Computed values

When CePt4Al4 (space group P4/nmm) is calculated with r²SCAN, the largest atom-resolved magnetic moment is 0.96 μB, the magnetization is 0.00 T, the absolute spin polarisation at the Fermi level is 0.0 % and the lowest energy among non-FM spin configurations, referenced to FM is -9 meV per magnetic atom.
We ran r2SCAN+U on Ba3AgCoFeO8 (space group P3m1) (remark: the magnetic order is undecided) and found that its net spin moment is 0.57 μB per atom.
When FeGaRh<sub>2</sub>O<sub>6</sub> (space group P-6m2) is calculated with r2SCAN+U, the mass density is 6.67 g/cm3 and the signed distance to the hull of all other phases (positive above) is 32 meV atom⁻¹.
When SbSiI<sub>7</sub> (space group P6<sub>3</sub>) is calculated with r2SCAN+rVV10, the E<sub>form</sub> is -0.36 eV per atom.
When double perovskite Sr<sub>2</sub>FeSbO<sub>6</sub> (space group P2<sub>1</sub>/c) is calculated with r2SCAN+U, the E<sub>form</sub> is -2.46 eV per atom.
When K2PdCl5 (space group P4/mmm) (no spin) is calculated with r2SCAN+rVV10, the E<sub>form</sub> is -1.52 eV per atom.
We ran r²SCAN on Ac<sub>3</sub>Au<sub>3</sub>Sb<sub>4</sub> (space group I-43d) and found that its mass density is 10.23 g/cm3 and its cohesive energy E<sub>c</sub> is 4.18 eV per atom.
We ran GGA-PBE on PrPt<sub>2</sub>Be (space group P6<sub>2</sub>22) (spin-paired calculation) and found that its mass density is 12.11 g/cm3 and its electronic DOS g(E<sub>F</sub>) is 0.58 per eV per atom.